{"compound": "In6P4SbAs", "space_group": "#8", "method": "SCAN", "remark": "doubtful: it includes the strain energy of another functional's geometry", "energy of mixing from In3P2As and In3P2Sb in the Cm structure [meV/atom]": 2.851}